Simulation summary

Calculations on the reaction Al-O + HBr → Al-Br + H-O of one molecule with one Al-O bond in amorphous phase of Al₂O₃ (at one 1.74 Å bond picked as typical, with the attacked Al bonded to 4 O, and the leaving O to 3 Al at angles of 114° and 116° to the bond, with the molecule beside it, before it reacts) with r2SCAN+rVV10 (remark: a learned potential made the glass; other bonds change too) yield a d(Al–O) between the attacked and leaving atoms of 1.74 Å, a distance from the molecule-derived Br to the attacked Al site of 3.27 Å, a distance between the attacking molecule's bromine and the transferring hydrogen of 1.44 Å and an interatomic distance between the departing O and the migrating H of 3.89 Å.

With r2SCAN+rVV10//rev-vdW-DF2, we obtain for the decomposition of surface-bound CCHCHCHC(C)CHC to surface-bound CCHC(C)CHCHCC and H on Ru(0001) with 3.9 coadsorbed CO per nm² (1.02 nm² cell) (remark: not checked against measurements) a reaction energy relative to isolated adsorbed species, without coadsorbate interactions of 0.52 eV.

Calculations on I loss from SiCl₃I* to give SiCl₃* and I* on the Si-terminated (210) facet of TiSi (axis convention b < c < a) with harmonic transition-state theory on RPBE//rev-vdW-DF2 yield a log10(kf/s⁻¹) at 200 °C of 8.6, a log10(kf/s⁻¹) at 300 °C of 9.3, a log10(kf/s⁻¹) at 400 °C of 9.8, a log10 kb (s⁻¹ per site, unit coverages) at 300 °C of -0.2 and a log10 of the probability of reaction per surface impingement from the gas at 300 °C of -7.9.

With rev-vdW-DF2//r2SCAN+rVV10, we obtain for the reaction O-H* + WCl5 → O-WCl4* + HCl on Cu2O(100) with 5.6 bridging OH per nm² (a model of copper's native oxide) (1.43 nm² cell) (remark: not checked against measurements) an energy of the adsorbed products relative to the separated reactants of -1.68 eV, a ΔE_rxn (separated reactants → separated products) of -1.40 eV and a ΔE_des (gaseous product) of 0.28 eV.

With optB88-vdW//rev-vdW-DF2, we obtain for the reaction CH2CH* → C2H2* + H* on Si-terminated CoSi2(111) (remark: the same calculation in rev-vdW-DF2 missed its lab check) an energy barrier for the surface reaction from the adsorbed initial state of 1.10 eV.

With PBEsol on r2SCAN+rVV10 geometries, we obtain for a free-standing (1̄11) slab of monoclinic (P21/c) HfO₂ with 6 cation layers (bare, doped with 2 N for O and 1 O vacancy per 44 Å² cell, dopants in the middle layers) (remark: not checked against measurements) a nitrogen incorporation energy with uptake of NH₃ and release of H₂O of 3.007 eV per N and a size of the change in the vacuum-level discontinuity caused by doping of 0.27 eV.

With GGA-PBEsol, we obtain for randomly placed Al atoms on Ta sites in tantalum carbide (TaC) (No. 225) (2.9 per 100 lattice sites, or 6% of the Ta sites) an atomic RMSD from ideal lattice sites of 0.02 Å and a largest principal strain against the perfect crystal at equal volume (in any cell, uncertain by up to 2 points) of 0.1 %.

With r2SCAN+rVV10, we obtain for COS adsorbed on the α-cristobalite SiO₂ (101) surface with 2.4 OSiMe3 nm⁻² and 2.4 OH nm⁻² (coverage 0.61 per nm², reacted: C2H3SO (with CH3 from the surface, on Si)) (remark: not checked against measurements; one of several forms of this termination; other products may be lower) an E_ads for reactive adsorption from the gas phase (negative if exothermic) of -0.84 eV.

With PBE0-D3(BJ)//ωB97X-D3(BJ), we obtain for the gas-phase dissociative electron attachment e⁻ + SiPhF3 → SiPhF2⁻ + F (remark: not checked against measurements) a thermochemical threshold at 0 K of 4.99 eV.

Calculations on single Sb adatom on a freestanding 1T-HfS₂ monolayer with rev-vdW-DF2 (remark: depends on the cell's size; such values missed their lab check) yield an ε(−1/0) − Ev of 1.34 eV, an Ec − ε(−1/0) of -0.12 eV and an ε(0/-1) vs. vacuum of -5.18 eV.

Calculations on missing oxygen atom in amorphous In-Ga-Zn oxide with In, Ga and Zn in the atomic ratio 3:1:2 (mean over samples, Fermi level at the conduction band minimum, against ½O2) with HSE (remark: a learned potential made the glass; not checked against measurements) yield a defect formation energy at the lowest-energy site, q = +2 of 1.49 eV and a defect formation energy at the lowest-energy site, q = 0 of 2.34 eV.

With optB88-vdW//rev-vdW-DF2, we obtain for the reaction Ti(CH2)(CH3)Cp2* → Ti(CH3)Cp2* + CH2* on Al-terminated Al3Ti(110) (remark: the same calculation in rev-vdW-DF2 missed its lab check; no saddle was found on the path) an energy barrier of the proposed pathway from the adsorbed reactant of 0.56 eV.

With PBE0-D3(BJ)//ωB97X-D3(BJ), we obtain for the pre-reaction complex of the gas-phase protolysis AlH(CH₃)₂ + HCOOH → AlH(HCOO)(CH₃) + CH₄ (singlet) (remark: not checked against measurements) an enthalpy relative to the separated reactants at 298 K of -84.3 kJ mol⁻¹.

Calculations on an H on metal at interstitial H (charge -1) in amorphous InZnO_x (In/Zn = 2/1) with HSE06 on r2SCAN geometries (remark: such values missed their lab check, which had only other elements; a learned potential made the glass; some sites aren't minima in HSE06; most sites probably have a lower form) yield an arithmetic mean of the ²H C_Q magnitudes at 8 sites of 0.055 MHz, a smallest absolute ²H quadrupole coupling constant C_Q among 8 sites of 0.035 MHz, a largest ²H NMR quadrupolar coupling magnitude C_Q in a set of 8 sites of 0.085 MHz, a standard deviation (1σ) of the magnitude of the ²H quadrupolar coupling constant C_Q over 8 sites of 0.018 MHz, a size of the quadrupole coupling C_Q of ²H (mean over the 4 sites where it's bonded to 2 In) of 0.050 MHz and a size of the quadrupole coupling C_Q of ²H (mean over the 3 sites where it's bonded to 1 In and 1 Zn) of 0.063 MHz.

Calculations on interstitial-type O defect in an electrode/dielectric/electrode stack of Mo(110) and amorphous Al₂O₃ (1.3 Å from the electrode's outer plane at interface 2, 8.9×10¹³ per cm²) with GGA-PBEsol (remark: one site in one model; not checked against measurements) yield a defect formation energy at the electrode Fermi level, referenced to O₂ molecules of -3.82 eV.

With rev-vdW-DF2, we obtain for atomic nitrogen incorporated interstitially just below the (110)-oriented Mo surface (the most weakly bound atom of an adsorbed layer of 10.7 N atoms/nm² (6 per cell), with the others left on the surface, most stable site up to 2.15 Å deep) a N height above the topmost atoms of the clean surface of -0.89 Å, a nearest N–Mo separation of 1.97 Å, a distance d_N–N to the nearest neighbouring N of the overlayer of 2.84 Å and a Bader effective charge of N of -1.44 e.

With rev-vdW-DF2, we obtain for the elementary step Ti(CH₃)Cl₃* + SiI₃* → Ti(CH₃)Cl₂* + SiClI₃* on Si-terminated C54-TiSi₂(111) (remark: close to its periodic image, so may depend on the cell's size; further bonds break past the saddle) a length of the breaking Ti-Cl bond in the transition state of 2.81 Å, a Cl-Si bond length in the transition state (forming bond) of 2.49 Å, a magnitude of the imaginary frequency at the transition state in the rigid-slab approximation of 68 cm^-1, a net Bader charge on the adsorbate in the activated complex of -0.63 e and a zero-point vibrational energy correction to the forward reaction barrier of -0.05 eV.

Calculations on the vapor-phase ligand metathesis of IrF₆ with Al(CH₃)₂Cl giving IrClF₅ and Al(CH₃)₂F with ωB97X-D3(BJ) yield a reacting Ir-F bond length in reactant 1 of 1.83 Å, a Mayer bond order in reactant 1 of the Ir–F bond involved in the reaction of 0.96, a Hirshfeld charge of Ir in the first reactant of 0.87 e, a reacting Al-Cl bond distance in reactant 2 of 2.11 Å, a Mayer bond order (MBO) of the reactive Al–Cl bond in the second reactant of 1.14 and an aluminum partial charge in reactant 2 (Hirshfeld scheme) of 0.58 e.

With LAK + Landauer transport, we obtain for the Σ41 (910)[001] symmetric tilt grain boundary in fcc Al (remark: the same calculation in r2SCAN missed its lab check) a resistance–area product (RA) of 0.197 fΩ m², a ⟨R⟩, average electron reflection probability of 22.0 % and a ballistic Landauer conductance per unit area of 1.120 ×10¹⁵ S/m².

Calculations on the gas-phase ion-pair formation e⁻ + SnF(dmamp) → SnF⁻ + dmamp⁺ (rearranged) + e⁻ (dmamp: 1-dimethylamino-2-methyl-2-propoxo) with ωB97M-V//ωB97X-D3(BJ) (remark: not checked against measurements) yield a thermochemical threshold at 0 K of 7.93 eV.

Calculations on a single gas-phase pair of neutral Sc and W atoms (lowest electronic state found, relative to the separate atoms) with scalar-relativistic MP2 (remark: not checked against measurements; lacks spin-orbit coupling, which matters here) yield an interatomic potential energy U(r) at r = 1 Å of 129.9 eV, an interatomic potential energy U(r) at r = 1.1 Å of 79.28 eV, an interatomic potential energy U(r) at r = 1.2 Å of 48.01 eV and an interatomic potential energy U(r) at r = 1.3 Å of 27.86 eV.

With r2SCAN-D4/SMD//B3LYP-D4, we obtain for the Ge(GeH₃)₂F-H + H₂O₂ reaction (Ge–H oxidation, aqueous, Ge cluster model) (3 further explicit waters, etchant at 1 mol/L, an alternative to the lowest path found, one-step oxidation) (remark: this method missed its lab check; ωB97M-V's barriers for Ge and SiGe are far above those from measured etch rates) a Gibbs free energy barrier at 25 °C (largest rise from the reactants or any preceding minimum) of 84.1 kJ mol⁻¹.

Calculations on the aqueous cleavage of the In-O bond of In(OH)2(H2O)-OZn(OH)(H2O)2 (a cluster model of an oxide of In, Ga, Zn or Sn, such as IGZO or ITO) by H3PO4 (3 further explicit waters, etchant at 1 mol/L, a path on which the metal first binds the new group) with LC-ωPBE-D3(BJ)/SMD//B3LYP-D4 (remark: this method missed its lab check; includes the metal's uptake of water; the metal may hold too few waters; forms with a further bridge, which can be much lower, were left out) yield a free energy of the pre-reaction complex with respect to the isolated reactants at 25 °C of -51.1 kJ mol⁻¹, a G(TS1) − G(separated reactants) for In–O formation at 25 °C of -24.4 kJ mol⁻¹, a Gibbs free energy of the first intermediate (bond intact, new non-water ligand on the metal) relative to the separated reactants at 25 °C of -68.6 kJ mol⁻¹, a ΔG of the second intermediate vs. separated reactants (bond intact, new ligand other than H2O on the metal, 25 °C) of -54.9 kJ mol⁻¹, a free energy of the third transition state (In-O bond breaking) with respect to the isolated reactants at 25 °C of -47.1 kJ mol⁻¹ and a ΔG(separated reactants → product complex) at 25 °C of -57.2 kJ mol⁻¹.

Calculations on a single gas-phase pair of neutral N and Br atoms (lowest electronic state found, relative to the separate atoms) with scalar-relativistic PBE0 (remark: not checked against measurements) yield an interatomic potential energy U(r) at r = 0.4 Å of 990.3 eV, an interatomic potential energy U(r) at r = 0.45 Å of 712.6 eV, an interatomic potential energy U(r) at r = 0.5 Å of 525.2 eV, an interatomic potential energy U(r) at r = 0.6 Å of 304.9 eV, an interatomic potential energy U(r) at r = 0.7 Å of 186.4 eV and an interatomic potential energy U(r) at r = 0.8 Å of 113.2 eV.